HfMnAu6 [C2/m] (+3.6% uniaxial strain along [010]) was studied in WC, where its net magnetic moment equals 0.53 μB/atom.
Within optB88-vdW, Rb4IrS4 [C2/m] (on the lattice of Cs4IrS4) is found to have a net magnetic moment of 0.33 μB/atom.
monoclinic Co2Pt [C2/m, monoclinic] (spins up-up-down-down) was studied in r2SCAN meta-GGA, where its net magnetic moment equals 0.00 μB/atom.
Within HSE06 hybrid DFT, NbCr2Se5S [Cm] (+1% uniaxial strain along [010]) is found to have a net magnetic moment of 0.61 μB/atom.